Ni0.625Mg0.375WO4 (P2/c), randomly substituted solid solution
functional: r2SCAN+U
mixing energy: 0.6 meV/atom
interaction parameter: 0.014 eV per shared site
density: 7.53 g/cm³
volume above Vegard's law: -0.1 %

Os2Si3 (Pbcn), P on Si's site, site 8d at 0.13 0.4 0.4, in the growth that favours it most
functional: r2SCAN with HSE06 band edges
formation energy with Fermi level at valence band top (charge +1): -0.31 eV
formation energy with Fermi level at valence band top (charge 0): 1.11 eV

monoclinic Ga2O3 (C2/m), diffusion of interstitial Pt, β-phase, q=+2
functional: DFT-r2SCAN
migration barrier (along [0 1 0]): 1.21 eV
upper bound on the migration barrier (within the (2 0 -1) plane): 2.22 eV
upper bound on the migration barrier (in all three dimensions): 2.54 eV

tetragonal BaNbRhAs2 (I-4m2), (101) face, As-terminated, with Rh beneath
functional: DFT-r2SCAN
work function: 4.2 eV

epsilon-Cu3Sn (Pmmn), (010) surface, ending in half a plane of CuSn over 2 Cu
functional: DFT-r2SCAN
outer atoms move out from slab middle (Cu): -0.29 Å
outer atoms move out from slab middle (Sn): 0.00 Å

γ-Si3N4 (Fd-3m), C-for-N substitution
functional: r2SCAN with HSE06 band edges
emission width at 300 K (electron capture at charge 0): 0.70 eV

Zn2SnSiAs4 (I-42m), (001) surface, ending in half a plane of Zn over 2 As, from the bulk band edges
functional: DFT-r2SCAN
ionization potential: 4.5 eV

ilmenite-type MgGeO3 (R-3), O-site vacancy
functional: r2SCAN with HSE06 band edges
unpaired electrons (charge +2): 0.00
unpaired electrons (charge +1): 1
unpaired electrons (charge 0): 0.00
unpaired electrons (charge -1): 1

monoclinic Sn(SeO3)2 (P21/c), (011) face, O-terminated, with Se and O beneath
functional: DFT-r2SCAN
filled surface states above valence top: 1.04 eV
empty surface states below conduction bottom: 0.41 eV
tensile surface stress averaged over directions: 0.5 N/m

hexagonal GaN, C-Li pair (C_N–Li_Ga)
functional: DFT-HSE06
remark: C_N–Li_Ga can rearrange into a lower defect
transition level above valence band (+1/-2): 1.45 eV
transition level below conduction band (+1/-2): 1.75 eV

orthorhombic MgPdPt2O6 (Cmmm), Mg-on-Pd antisite defect, in equilibrium with the phases into which the crystal would decompose
functional: r2SCAN with HSE06 band edges
formation energy with Fermi level at valence band top (charge 0): 1.00 eV

BaSrIn2O5 (Ima2), randomly substituted solid solution
functional: DFT-r2SCAN
formation energy: -2.3 eV/atom

orthorhombic YAgSe2 (P212121), Se-site vacancy, site 4a at 0.23 0.59 0.73
functional: r2SCAN with HSE06 band edges
remark: further charges may be stable
transition level above valence band (+2/0): 0.70 eV
transition level below conduction band (+2/0): 1.36 eV

Ba2AlSbO6 (Fm-3m), (100) surface, ending in half a plane of Ba2O2 over AlSbO4
functional: DFT-r2SCAN
surface energy: 1.3 J/m2

monoclinic La4GeBiTe2 (P2/m), (111) face, La-terminated, with La2GeBiTe2 beneath
functional: r2SCAN+rVV10
outer atoms move out from slab middle (La): -0.24 Å

wurtzite ZnO, Cl-Li pair (Cl_O–Li_Zn)
functional: DFT-HSE06
remark: shallow levels aren't counted
only stable charge: 0 e

Sr2NiIrGe2 (Ibam)
functional: r2SCAN+rVV10
calculated layer band gap: 0.00 eV

tetragonal Y3Co4B4N3 (I4/mmm), (103) face, Y-terminated, with Y and Co beneath
functional: DFT-r2SCAN
work function: 3.0 eV

Ba2GeTe2Se2 (P21/m), self-trapped hole
functional: r2SCAN+rVV10
remark: no self-trapped carrier was found
trapping energy: 0.00 eV

orthorhombic LaSi (Cmcm), (021) face, La-terminated, with Si beneath
functional: DFT-r2SCAN
work function: 2.2 eV

B2 YZn (Pm-3m), (111) surface, ending in Y over Zn
functional: DFT-r2SCAN
work function: 2.5 eV

pseudowollastonite (CaSiO3) (C2/c), Li on Ca's site, site 4e at 0 0.66 0.25, in the growth that favours it most
functional: r2SCAN with HSE06 band edges
remark: further charges may be stable
formation energy with Fermi level in mid gap: 0.57 eV

AlNb0.9Ta0.1O4 (C2/m), randomly substituted solid solution
functional: DFT-HSE06
calculated band gap: 5.1 eV

cubic SnS2 (Fd-3m), Al-for-Sn substitution
functional: r2SCAN with HSE06 band edges
unpaired electrons (charge +1): 0.00
unpaired electrons (charge 0): 1
unpaired electrons (charge -1): 0.00

tetragonal LaMgGe (P4/nmm), (001) face, La-terminated, with Ge beneath
functional: DFT-r2SCAN
surface energy: 0.8 J/m2

monoclinic K6Si2O7 (P21/c), interstitial H atom, in the growth that favours it most
functional: r2SCAN with HSE06 band edges
formation energy with Fermi level in mid gap: 1.32 eV

monoclinic La2GaN3 (C2/c), (010) face, terminated by half a plane of Ga4N2, with La2N3 beneath, from the bulk band edges
functional: DFT-HSE06
electron affinity: 1.6 eV

tetragonal Mg2GeSe4 (I-42m)
functional: DFT-HSE06
calculated layer band gap: 3.48 eV

RbBiCr4O14 (P21/c), Rb on Bi's site, in equilibrium with the phases into which the crystal would decompose
functional: r2SCAN with HSE06 band edges
remark: further charges may be stable
formation energy with Fermi level at valence band top (charge 0): 3.22 eV
formation energy with Fermi level at valence band top (charge -2): 5.68 eV

tetragonal TbSF (P4/nmm), S self-interstitial
functional: r2SCAN with HSE06 band edges
remark: 4f levels left out
transition level above valence band (+2/+1): 0.46 eV
transition level below conduction band (+2/+1): 1.72 eV
transition level above valence band (+1/0): 0.73 eV
transition level below conduction band (+1/0): 1.44 eV

Na4FeO4 (P-1), (001) surface, ending in Na over O, from the bulk band edges
functional: r2SCAN+U
electron affinity: 2.5 eV

NASICON-type RbZr2(PO4)3, Zr-site vacancy
functional: r2SCAN with HSE06 band edges
zero phonon line (electron capture at charge -3): 2.74 eV
relaxation energy (electron capture at charge -3): 1.46 eV
mean phonon energy (electron capture at charge -3): 95 meV
classical barrier to nonradiative capture (electron capture at charge -3): 0.28 eV
emission peak if radiative (electron capture at charge -3): 1.29 eV
emission width at 300 K (electron capture at charge -3): 0.90 eV